DFT results

intermetallic SmFe6Ga6 in Immm | r2SCAN meta-GGA (remark: 4f levels left out) | theoretical E_g: 0.00 eV